formula & symmetry & system & functional & result \\
\hline
Sn$_2$Ce$_3$Ca$_3$ & Pmmm & - & PBE & DOS within ~0.2 eV of E$_F$ 2.219 states/eV per atom; spin polarisation in the vicinity of the Fermi level 52.57 %; maximum local spin moment 1.058 μB \\
ZnSiN2 & R-3m & -3% biaxial strain in the (0001) plane & GW (G₀W₀@PBE) & computed minimum vertical band gap 4.284 eV \\
NbNiGe2Si2 & C2 & at 5 GPa & PBEsol & mean atomic volume 14.0 Å³/atom \\
Zn2HgTe3 & Imm2 & - & Stillinger-Weber (force field) & modulus of rigidity (Hill average) 17.78 GPa; aggregate Young's modulus Y (VRH) 47.49 GPa; Poisson's ratio ν$_H$ in the Hill approximation 0.336; longitudinal sound velocity v$_l$ (polycrystalline) 3.308 km/s; polycrystalline transverse sound velocity 1.644 km/s; Debye temperature from elastic constants 176.7 K \\